First-principles data

r²SCAN run on V4Rh [No. 12], (010) surface plane, film thickness 4.1 Å finished: density of states within about 0.2 eV of the Fermi level = 1.082 states/eV per atom
PBEsol run on ordered TaW0.5Mo0.5 [No. 225], vanadium substituting for molybdenum, substitution level 1/8 finished: density of states within about 0.4 eV of the Fermi level = 0.786 states/eV per atom